DFT results

B5P2AsSb2 (space group Imm2); r2SCAN+SOC; harmonic mean of the directional hole effective masses: 0.234 m₀
Ca2 In2 S5 (space group P-3m1, No. 164), isolated sheet, number of layers: 1; r2SCAN+D3(BJ); harmonic mean of the directional hole effective masses: 0.530 m₀
Ba1 Ra3 Te4 (space group Pm-3m, No. 221); mTASK; harmonic mean of the directional hole effective masses: 0.547 m₀
Cd1 K2 P2 Rb2 (space group R-3m, No. 166); SG4; harmonic mean of the directional hole effective masses: 1.910 m₀
As2O3 (space group C2), sheet, 1 layer; BEEF-vdW; harmonic mean of the directional hole effective masses: 1.309 m₀
ZnAlGaSe4 (space group Imma); DFT-r2SCAN; harmonic mean of the directional hole effective masses: 0.554 m₀; Hill-averaged shear modulus G$_{H}$: 35.18 GPa; Hill-averaged Young's modulus: 91.28 GPa; max. Γ phonon freq. (computed cell): 350.2 cm-1; formation energy referenced to the Fd-3m phases of ZnGa$_{2}$Se$_{4}$ and ZnAl$_{2}$Se$_{4}$: 0.863 meV per atom; Poisson's ratio (Hill): 0.297
Ac2 Cu2 O2 S1 Se1 (space group Imma, No. 74); DFT-PBEsol; harmonic mean of the directional hole effective masses: 0.592 m₀; formation energy referenced to the P4/nmm phases of AcCuOS and AcCuOSe: -0.883 meV per atom
Ba1 Bi1 Ca2 Na3 Sb2 (space group Amm2, No. 38); DFT-r2SCAN; harmonic mean of the directional hole effective masses: 0.337 m₀; formation energy referenced to the P-62m phases of Na$_{3}$Ba$_{3}$Sb$_{2}$Bi and Na$_{3}$Ca$_{3}$Sb$_{2}$Bi: 6.146 meV per atom